r²SCAN+rVV10 gives CuAlTe2(110)/CuGaTe2(110) (remark: this method missed its lab check) a conduction band offset E_c(CuAlTe2) − E_c(CuGaTe2) of 0.73 eV.
r²SCAN+rVV10 gives CuInSe2(110)/CuInS2(110) (remark: this method missed its lab check) a conduction band offset E_c(CuInSe2) − E_c(CuInS2) of -0.14 eV.
HSE06 gives cubic CdS(110)/GaAs(110) (remark: this method missed its lab check) a conduction band offset E_c(CdS) − E_c(GaAs) of -0.65 eV.
r²SCAN+rVV10 with HSE06 band edges predicts that F-43m AlAs(110) on F-43m CdS(110) (remark: this method missed its lab check) has a conduction band offset E_c(AlAs) − E_c(CdS) of 0.79 eV.
r²SCAN+rVV10 with HSE06 band edges gives GaAs(110)/Si(110) (remark: this method missed its lab check) a conduction band offset E_c(GaAs) − E_c(Si) of 0.36 eV. Experiment gives the interface of Si with GaAs a conduction band offset of 0.19 eV (in size, (110) face, amorphous Si on GaAs(110), photoemission).
r²SCAN+rVV10 predicts that cubic ZnS(110)/Si(110) (remark: this method missed its lab check) has a conduction band offset E_c(ZnS) − E_c(Si) of 0.56 eV.
HSE06 gives CuInSe2(110)/CuGaTe2(110) (remark: this method missed its lab check) a conduction band offset E_c(CuInSe2) − E_c(CuGaTe2) of -0.96 eV.
r²SCAN+rVV10 with HSE06 band edges gives PtAs2(110)/CuInSe2(110) a conduction band offset E_c(PtAs2) − E_c(CuInSe2) of 0.15 eV.
HSE06 gives GaP(110)/BeTe(110) (remark: this method missed its lab check) a conduction band offset E_c(GaP) − E_c(BeTe) of -0.57 eV.
r²SCAN+rVV10 with HSE06 band edges predicts that TlBiTe2(10-14)/Ca2Si(100) has a conduction band offset E_c(TlBiTe2) − E_c(Ca2Si) of -1.11 eV.
r²SCAN+rVV10 with dielectric-dependent hybrid r²SCAN band edges predicts that cubic CdSe(110)/CuInTe2(110) (remark: this method missed its lab check) has a conduction band offset E_c(CdSe) − E_c(CuInTe2) of -0.36 eV.
r²SCAN+rVV10 gives LiF(100)/Ge(100) (remark: this method missed its lab check) a conduction band offset E_c(LiF) − E_c(Ge) of 5.47 eV.
HSE06 predicts that GaAs(100)/GaP(100), coincidence cell 2 (remark: this method missed its lab check) has a conduction band offset E_c(GaAs) − E_c(GaP) of -0.37 eV.
r²SCAN+rVV10 with HSE06 band edges gives ZnTe(110)/AlSb(110) (remark: this method missed its lab check) a conduction band offset E_c(ZnTe) − E_c(AlSb) of 0.10 eV.
r²SCAN+rVV10 predicts that F-43m BeTe(110) on Fd-3m Ge(110) (remark: this method missed its lab check) has a conduction band offset E_c(BeTe) − E_c(Ge) of 0.76 eV.
r²SCAN+rVV10 with dielectric-dependent hybrid r²SCAN band edges gives ZnTe(110)/GaSb(110) (remark: this method missed its lab check) a conduction band offset E_c(ZnTe) − E_c(GaSb) of 0.85 eV. As measured, the interface of GaSb with ZnTe has a conduction band offset of 1.25 eV (ZnTe's edge is the higher, (110) face, crystalline ZnTe on GaSb(110), photoemission).
HSE06 gives ZnO(10-10)/6H SiC(0001)B (remark: this method missed its lab check) a conduction band offset E_c(ZnO) − E_c(SiC) of -3.06 eV.
r²SCAN+rVV10 with HSE06 band edges gives CuInTe2(110)/GaSb(110) (remark: this method missed its lab check) a conduction band offset E_c(CuInTe2) − E_c(GaSb) of -0.17 eV.
r²SCAN+rVV10 gives Fd-3m Si(110) on Fd-3m Ge(110), fit 3 (remark: this method missed its lab check) a conduction band offset E_c(Si) − E_c(Ge) of -0.48 eV. Experiment gives the interface of Ge with Si (amorphous) a conduction band offset of 0.5 eV (Si's edge is the higher, film, a-Si/a-Ge, from optical gaps and measured zero valence offset).
r²SCAN+rVV10 with dielectric-dependent hybrid r²SCAN band edges gives GaP(110)/cubic ZnS(110) (remark: this method missed its lab check) a conduction band offset E_c(GaP) − E_c(ZnS) of -0.30 eV.
r²SCAN+rVV10 with HSE06 band edges gives F-43m ZnSe(110) on I-42d CuInS2(110) (remark: this method missed its lab check) a conduction band offset E_c(ZnSe) − E_c(CuInS2) of 0.79 eV.
r²SCAN+rVV10 gives SrF2(110)/GaAs(110) (remark: this method missed its lab check) a conduction band offset E_c(SrF2) − E_c(GaAs) of 1.31 eV.
r²SCAN+rVV10 gives CuGaTe2(110)/InP(110) (remark: this method missed its lab check) a conduction band offset E_c(CuGaTe2) − E_c(InP) of 0.41 eV.
r²SCAN+rVV10 with dielectric-dependent hybrid r²SCAN band edges gives CuAlS2(110)/CuGaS2(110) (remark: this method missed its lab check) a conduction band offset E_c(CuAlS2) − E_c(CuGaS2) of 0.75 eV.